First-principles data

- (001)-oriented Mg6GaSn2 surface (space group Immm): r2SCAN meta-GGA specific surface energy 0.7 J/m^2
- BiSc6Te3 (space group P21/m): r2SCAN meta-GGA enthalpy of formation -0.9 eV atom⁻¹
- PbTe3 (space group P4/mmm), compare: mixture: RPBE RPBE band gap 0.00 eV
- ScNiGa (space group Pnma): r2SCAN meta-GGA shear modulus 32 GPa, E 89 GPa
- ZnGaSbTe (space group R3m): r2SCAN meta-GGA r2SCAN electronic dielectric constant 11.11
- In2SiTe4 (space group I-4): r2SCAN+rVV10 mass density 5.10 g cm⁻³, E_compound − E_competing phases 248 meV/atom, E_coh 2.97 eV atom⁻¹
- Ti3MnCo4 (space group R-3m): r2SCAN meta-GGA largest atom-resolved magnetic moment 3.52 μB, spontaneous magnetization 0.77 T, Fermi-level spin polarization magnitude 65 %, magnetic energy difference ΔE = E_other − EFM (lowest-energy other order) 45 meV per magnetic atom
- Ag2SnTe2Se (space group Cmc21): HSE06 with spin-orbit coupling where it matters, at 300 K m*_DOS,h (HSE06) 0.68 m₀
- AcSBr (space group P21/c): G0W0 with the Bethe-Salpeter equation (from r2SCAN) (remark: estimated for the indirect exciton, with the direct one at 4.46 eV) calculated optical bandgap at the G0W0/BSE level 4.34 eV
- columbite CaNb2O6: PBE0 Eg (PBE0) 6.11 eV
- FeNi2 (space group I41/amd), (118) surface: r2SCAN meta-GGA specific surface energy 2.4 J/m^2
- Mg3NbRh4 (space group Pmmm): r2SCAN meta-GGA mass density 7.92 g cm⁻³, E_compound − E_competing phases 34 meV/atom, E_coh 4.74 eV atom⁻¹, N(EF) 0.38 per eV per atom